PBE0-D3(BJ)/SMD//B3LYP-D4 run on OH⁻-mediated In–O bond scission in the In2O3 model cluster In(OH)F(H2O)-OIn(OH)2(H2O) in water, with 3 extra water molecules treated explicitly, 1 mol L⁻¹ etchant, via hydrolysis (remark: this method missed its lab check; the metal has fewer neighbors than in many solids, so may react far more easily than its film; the metal may hold too few waters; ωB97M-V's barriers on metals are below measured ones; forms with a further bridge, which can be much lower, were left out) finished: Gibbs free energy of activation ΔG‡ at 25 °C for the greatest climb from the reactants or any previously reached minimum = 29.2 kJ mol⁻¹, log10 of the per-bond transition state theory rate in s⁻¹ at 25 °C in 1 M etchant = 7.7
r2SCAN+rVV10 run on polar orthorhombic (Pca21) ZrO2 with Zn on 3.12% of the cation sites and compensating vacancies on 1.56% of the O sites, (001) film at -2% biaxial strain, one quasi-random Zr31ZnO63 cell, single domain, axis 1 the long one and 3 along the polarization as counted from fluorite finished: elastic constant C33 without internal-strain relaxation = 429 GPa
LAK ΔSCF on r2SCAN geometries run on a-InGaZnO4 (low density, 4.75 g/cc), O atom (of a hydroxyl; neighbours Zn at 1.90 Å (which has 4 O), In at 2.42 Å (5 O); H at 0.965 Å; 0.97 Å from the defect) at interstitial H (charge -1; as a hydroxyl; nearest metals Zn at 2.5 Å, In at 2.9 Å, Ga at 3.3 Å, Ga at 3.4 Å and Zn at 3.6 Å) (remark: a learned potential made the glass; it may ionize in a larger cell; metals trap two of the electrons, and in HSE06 such forms are almost never as stable as charge +1; without the cell's charged background, about 0.2 eV higher per unit of positive charge) finished: ΔBE(O 1s) relative to the O mean in the defect-free film = 0.45 eV
HSE06-D3(BJ) on r2SCAN+rVV10 geometries run on bilayer α-In2Se3 with AbBcA BaCcB stacking (tetrahedral sides facing away from each other), with -1% biaxial strain applied, stacking notation starts at the bottom, capitals mark anions (remark: not checked against measurements; a layer's own planes slip at some shifts, so it may keep its form only by symmetry) finished: Δφ (electrostatic potential in vacuum, above minus below) = 13.5 mV
rev-vdW-DF2 run on bare Mo(110), ordered monolayer of the phosphonic acid C18H39O3P (R-PO(OH)2 → RPO3H* + ½ H2, R = octadecyl), 4.09 molecules per nm², 2 per cell (remark: this kind of calculation missed its lab check; such tilts were far too large) finished: mean chain tilt from the substrate normal = 46.5 deg
harmonic transition-state theory on rev-vdW-DF2 run on cyclo[C(CH2CH3)(SiI2)CHCHCHCH](a) → cyclo[C(CH2CH3)(SiI)CHCHCHCH](a) + I(a) step on a CoSi2(111) slab with Si termination (remark: this method missed its lab check on barriers; the saddle has no imaginary mode on a rigid slab) finished: log10 kf(200 °C) in s⁻¹ = 12.3, log10 kf(300 °C) in s⁻¹ = 12.3, log10 kf(400 °C) in s⁻¹ = 12.3, log10 of the reverse rate constant in s⁻¹ at 300 °C, per site at unit coverages = 8.2
HSE06 on r2SCAN geometries run on amorphous In-Ga-Zn oxide (In:Ga:Zn = 4:1:1), Ga atom (bonded to 4 O; 3.19 Å from the defect) at interstitial H (charge -1; as H on metal; nearest metals In at 1.9 Å, Zn at 2.0 Å, In at 2.0 Å, Ga at 3.2 Å and In at 3.5 Å) (remark: such values missed their lab check; a learned potential made the glass; usually not the lowest form at this charge) finished: ⁷¹Ga quadrupolar coupling constant C_Q = 20.3 MHz
B3LYP-D4/C-PCM with no outer waters run on [Sr(NH3)(OH)(H2O)5]⁺(aq), seven-coordinate pentagonal bipyramid, singlet spin state finished: O–H bond length for the most positively charged H = 0.969 Å, vibrational zero-point energy = 426.7 kJ mol⁻¹, strontium coordination number (CN) = 7
ωB97M-V//ωB97X-D3(BJ) run on gas-phase dissociation SnMe2I2⁺ (rearranged) → SnMeI2 + CH3⁺ (remark: not checked against measurements) finished: 0 K dissociation energy = 3.85 eV
transition-state theory on HSE06-D3(BJ)//r2SCAN+rVV10 run on amorphous Si3N4 with 4.3 NH2 and 4.3 NH per nm², reaction Mo(CO)6 → MoC6O6(NH2)* (in which the surface's Si-N bond parts, with what it took from the surface in brackets) at a full inhibitor layer of butylamine (bound by BuNH2 → C4H11N*; 1.7 per nm²), less one molecule per cell,, 1.16 nm² cell, gas at 10 Pa (remark: not checked against measurements; its edge-sharing tetrahedra may be unusually reactive; one patch of a glass that a learned potential made; the slab has a lower form; with estimated vibrations) finished: log10 of the rate constant from the adsorbed state in s⁻¹ at 250 °C = -1.3
r2SCAN+rVV10 run on silicon-rich amorphous SiN:H containing 13 at.% hydrogen (modeled as Si52N56H16), reaction Si-N + HF → Si-F + H-N of one molecule with one Si-N bond, at one 1.75 Å bond picked for a low transition state, with the attacked Si bonded to 3 N and 1 Si, and the leaving N to 3 Si at angles of 113° and 116° to the bond, at the transition state (remark: the glass is a bond-switching model; the attacked bond doesn't fully break) finished: net charge on the attacked Si by Bader partitioning = 2.19 e, net atomic charge of the leaving N from Bader analysis = -2.20 e, Bader charge of the fluorine from the molecule = -0.78 e, Bader charge on the transferred H atom = 0.60 e
ωB97M-V//ωB97X-D3(BJ) run on loss of Cl⁻ from gaseous TiHCl2⁻ to give TiHCl (remark: not checked against measurements) finished: 0 K dissociation energy = 2.89 eV